First-principles data

With r²SCAN disordered spins, we obtain for LaCmAu2 in Amm2, No. 38 (transition: Néel) a mean-field estimate of T_N from the spin-disordered state of 138 K. Calculations on MnPd4H in P4/mmm, No. 123 (transition: Néel) with r²SCAN disordered spins yield a mean-field estimate of T_N from the spin-disordered state of 182 K. Calculations on LaMoO3 in Pnma, No. 62 (transition: Néel) with r²SCAN disordered spins yield a mean-field estimate of T_N from the spin-disordered state of 659 K.